Simulation summary

Crystal & Symmetry & Case & Theory & Remark & Result \\
\hline
(001)-oriented orthorhombic InAg2 surface & Pnma & 13.2-Å-thick slab & HISS & - & computed band-gap energy 0.00 eV \\
(100)-oriented orthorhombic GaIn4P4As surface & Imm2 & 4.1-Å-thick slab & TM & - & EA 3.85 eV \\
Ti2AlC MAX phase & P63/mmc & Hf substituting for Ti, 1 in 16 & HISS & - & DOS within ~0.4 eV of EF 0.257 states/eV per atom \\
rhombohedral Ga5PAs3Sb & R3m & Te-on-As substitution (site 1 of 3), sublattice concentration 1/12 & hybrid DFT (HSE06) & doubtful: it includes the strain energy of another functional's geometry & substitution energy E_sub 1.15 eV \\